HSE06 hybrid DFT gives the (10$\bar{1}$1) facet of PtCu$_6$ intermetallic in R$\bar{3}$, no. 148 (film 12.9 angstroms in thickness) a density of states within about 0.2 eV of the Fermi level of 0.246 states/eV per atom. DFT (PBEsol) predicts that Sc$_3$SiSe$_2$(010) in Immm, no. 71 (film 10.8 angstroms in thickness) has a density of states within about 0.2 eV of the Fermi level of 0.302 states/eV per atom. HSE06 hybrid DFT gives a (100) film of PdAgF4 (about 11 Å thick ({110} on the underlying tetragonal axes), with Br for the outermost F) a density of states within about 0.2 eV of the Fermi level of 0.317 states/eV per atom. DFT (PBEsol) gives V$_4$ZnC$_2$S in P$\bar{6}$m2, no. 187 a density of states within about 0.2 eV of the Fermi level of 0.672 states/eV per atom, a shear modulus (Hill average) of 124.6 GPa, a Young's modulus (Hill average) of 306.2 GPa, an elastic constant C11 of 365.6 GPa, an elastic constant C12 of 85.08 GPa and an elastic constant C13 of 126.2 GPa. r2SCAN meta-GGA gives YB$_2$C$_2$(101) in I4/mcm, no. 140 (film 6.4 angstroms in thickness) a density of states within about 0.2 eV of the Fermi level of 0.315 states/eV per atom. vdW-DF gives WPt$_5$Cu$_4$ intermetallic in P4/mmm, no. 123 a density of states within about 0.2 eV of the Fermi level of 0.692 states/eV per atom. r2SCAN meta-GGA predicts that the (11$\bar{2}$0) facet of WMo$_2$Ru$_3$ intermetallic in P$\bar{6}$m2, no. 187 (film 6.9 angstroms in thickness) has a density of states within about 0.2 eV of the Fermi level of 1.107 states/eV per atom. r2SCAN meta-GGA gives the (10-10) surface of Ta2Mn3Si in P63/mmc (8.3 Å film) a density of states within about 0.2 eV of the Fermi level of 0.711 states/eV per atom, a spin polarisation near the Fermi level of -6.85 % and a largest spin moment on one atom of 3.905 μB. HSEsol gives the (001) facet of Pd$_8$AgZn$_2$ intermetallic in Immm, no. 71 (film 11.9 angstroms in thickness) a density of states within about 0.2 eV of the Fermi level of 0.420 states/eV per atom. optB86b-vdW predicts that a sheet of ZrSeTe in P2$_1$/m, no. 11 (2 layers thick) has a density of states within about 0.2 eV of the Fermi level of 0.159 states/eV per atom. r2SCAN meta-GGA predicts that the (110) facet of Ti$_3$CrRu$_4$ intermetallic in P4/mmm, no. 123 (film 6.4 angstroms in thickness) has a density of states within about 0.2 eV of the Fermi level of 0.822 states/eV per atom and a largest spin moment on one atom of 3.256 μB. r2SCAN meta-GGA gives a (101) film of Pd4Ag3 (about 8 Å thick ({771} on the underlying cubic axes), with Au for the outermost Ag) a density of states within about 0.2 eV of the Fermi level of 0.839 states/eV per atom.